Cs2PtF4BrCl [I4mm] was studied in GGA-PBEsol (remark: doubtful: the cell and its end members may not have kept one structure), where its ΔH_mix relative to Cs₂PtF₄Cl₂ (I4/mmm) and Cs₂PtF₄Br₂ (I4/mmm) equals 1.359 meV per atom.